We ran PBEsol against the same mixture relaxed again on zinc molybdenum nitride (ZnMoN2) (P63mc, hexagonal) (compare: mixture) and found that its formation energy with respect to competing phases (PBEsol) is -27 meV atom⁻¹. When lead oxide (Pb2O3) (P21/c, monoclinic) (compare: mixture) is calculated with PBEsol against the same mixture relaxed again, the formation energy with respect to competing phases (PBEsol) is -4 meV atom⁻¹. We ran PBEsol against the same mixture relaxed again on hafnium copper silicide (HfCuSi2) (P4/nmm, tetragonal) (compare: mixture) and found that its formation energy with respect to competing phases (PBEsol) is -13 meV atom⁻¹. We ran PBEsol against the same mixture relaxed again on yttrium germanide (Y4Ge3) (I-43d, cubic) (compare: mixture) and found that its formation energy with respect to competing phases (PBEsol) is -10 meV atom⁻¹. We ran PBEsol against the same mixture relaxed again on V5B6 (Cmmm) (compare: mixture) and found that its formation energy with respect to competing phases (PBEsol) is 5 meV atom⁻¹. We ran PBEsol against the same mixture relaxed again on V4SiC2 (Cmcm, orthorhombic) (compare: mixture) and found that its formation energy with respect to competing phases (PBEsol) is 54 meV atom⁻¹. We ran PBEsol against the same mixture relaxed again on Ni8Si (I4/mmm) (compare: mixture) and found that its formation energy with respect to competing phases (PBEsol) is 19 meV atom⁻¹. We ran PBEsol against the same mixture relaxed again on V3CAs (Cmcm, orthorhombic) (compare: mixture) and found that its formation energy with respect to competing phases (PBEsol) is -21 meV atom⁻¹.